Formula  Symmetry  Method  net spin moment [μ_B/atom]
Sc5BTe4  I4/m  DFT-r2SCAN  0.0